First-principles data

- La2ZnSi [Imm2]: DFT (r2SCAN) interband ε2 (3 eV) 13, interband ε2 (5 eV) 8.2
- Al1 La3 Se7 Zn1 [P6₃]: r2SCAN+rVV10 formation energy -1.83 eV/atom
- C₁₁H₁₄N₂O₄S [P2₁]: r2SCAN+rVV10 shifted to the HSE06 gap refractive index at long wavelengths 1.72, electronic permittivity 2.96, refractive index at 589 nm 1.77, birefringence at long wavelengths 0.174, birefringence at 589 nm 0.221, Abbe number 21
- Ag1 Ga1 Po1 Se1 [I2₁2₁2₁]: r2SCAN+rVV10 shifted to the HSE06 gap refractive index at 589 nm (along a) 3.90, refractive index at 589 nm (along b) 4.00, refractive index at 589 nm (along c) 3.85
- Al2 N1 Ti6 [P3̄m1]: DFT (r2SCAN) mean Bader basin volume (Ti) 13.2 Å³, mean Bader basin volume (Al) 22.8 Å³, mean Bader basin volume (N) 11.2 Å³
- Al1 K8 Sb4 [Fd3̄m], 121Sb Mössbauer spectroscopy: r2SCAN+rVV10 isomer shift against InSb (Sb) 0.77 mm/s, quadrupole coupling (Sb) -7.36 mm/s, field gradient Vzz (Sb) 16.8 ×10²¹ V/m², field gradient's asymmetry (Sb) 0.00
- Ce1 N4 Na2 Np1 [P2/m]: DFT (r2SCAN) distance to the next valence band of its spin 0.22 eV
- Sr5Si2P6 [Pbam]: r2SCAN+rVV10 energy above hull 58 meV/atom, cohesive energy 4.19 eV/atom, density 3.52 g/cm³
- Al3 Y1 Zn1 [I4mm]: DFT (r2SCAN) states at the Fermi level per eV per atom of its element (Y 4d) 0.53, states at the Fermi level per eV per atom of its element (Zn 3d) 0.011, states at the Fermi level per eV per atom of its element (Al 3p) 0.17
- Lu₃C₂H [Immm]: DFT (r2SCAN) states at the Fermi level per eV per atom of its element (Lu 5d) 0.037, states at the Fermi level per eV per atom of its element (Lu 4f) 0.001, states at the Fermi level per eV per atom of its element (C 2p) 0.031, states at the Fermi level per eV per atom of its element (H 1s) 0.00
- Co1 Ni6 Pd1 [P4/mmm]: DFT (r2SCAN) quadrupole coupling size (Pd) 10.7 MHz, highest NQR line (Pd) 3.20 MHz
- Sr2Pt3Al4Si [P-4m2]: DFT (r2SCAN) states at Fermi level with spin-orbit coupling 0.43 per eV per atom